First-principles data

Q: What does r2SCAN give for MnFeAs [#189]?
A: The ΔH_f is -0.20 eV/atom.

Task: estimate the PBE result for BaMg₂Cu₂ [#139].
Answer: elastic shear modulus 15 GPa and E 40 GPa

Task: estimate the r2SCAN+U result for titanium orthosilicate [#152].
Answer: density 2.52 g/cc and energy relative to competing phases 86 meV atom⁻¹

Task: estimate the PBE result for Ba₂AuP₂ [#12].
Answer: V/N 30.2 Å³ per atom

Task: estimate the r2SCAN+rVV10 result for Zr₂Cl [#166].
Answer: density 5.31 g/cc, energy relative to competing phases 45 meV atom⁻¹, cohesive energy per atom 5.44 eV/atom and total density of states (TDOS) at E_F 0.61 per eV per atom

Q: What does r2SCAN give for MgAg₂In [#225]?
A: The density is 7.87 g/cc, the energy relative to competing phases is -13 meV atom⁻¹, the cohesive energy per atom is 2.62 eV/atom and the total density of states (TDOS) at E_F is 0.20 per eV per atom.

Q: What does r2SCAN give for Ba₂FePtO₆ [#166]?
A: The ΔH_f is -1.98 eV/atom.

Task: estimate the r2SCAN+rVV10 result for FrCsPdBr₄ [#47].
Answer: total magnetic moment per atom 0.00 μ_B/atom

Task: estimate the r2SCAN+U+rVV10 result for Fe3(HPO4)2(OH)5·2H2O [P1].
Answer: ΔH_f -1.56 eV/atom

Task: estimate the HSE06 result for Li4CoO2F3 [R-3m].
Answer: computed energy gap 4.56 eV

Q: What does r2SCANh give for barium zinc oxide [#227]?
A: The total magnetic moment per atom is 0.00 μ_B/atom.

Task: estimate the PBE+U linear response, mean field result for Cs₂CoPdF₆ [#139] (transition: Curie).
Answer: T_C^MFA (linear response) 460 K

Q: What does r2SCAN give for KInP2S7 [C2]?
A: The computed energy gap is 2.52 eV.

Q: What does PBE give for scheelite-type barium tungsten oxide [#88]?
A: The computed min. direct gap is 4.73 eV.

Task: estimate the r2SCAN+rVV10 result for RbAuAs₂ [#12].
Answer: density 6.47 g/cc, energy relative to competing phases 49 meV atom⁻¹ and cohesive energy per atom 3.02 eV/atom

Q: What does r2SCAN+D3 give for SbOCl₅ [#146]?
A: The density is 2.66 g/cc.

Q: What does r2SCAN give for Ca₃Al₂P₄ [#15]?
A: The total magnetic moment per atom is 0.00 μ_B/atom.

Q: What does r2SCAN give for RbFeO(SO₄) [#4]?
A: The computed energy gap is 2.27 eV.

Task: estimate the an optimally tuned hybrid (PBE-based) result for barium indium tantalate [#225].
Answer: tuned fraction of short-range exact exchange 23.8 % and mean-square spread of the Wannier orbital chosen for optimal tuning 1.39 Å²

Q: What does r2SCAN give for LiTi2Mn2Al [C2/m]?
A: The ΔH_f is -0.05 eV/atom.

Q: What does r2SCAN+rVV10 give for RbAuZnSb₂ [#131]?
A: The ΔH_f is -0.25 eV/atom.

Q: What does r2SCAN0 give for thallous hexafluorophosphate [#166]?
A: The ΔH_f is -2.81 eV/atom.

Q: What does r2SCAN give for LiAlS2 [P3221]?
A: The density is 2.10 g/cc and the cohesive energy per atom is 4.15 eV/atom.

Task: estimate the r2SCAN+U result for lithium manganese(II) phosphate [#7] (element: Li).
Answer: computed electronic band gap of the fully Li-deintercalated structure 1.20 eV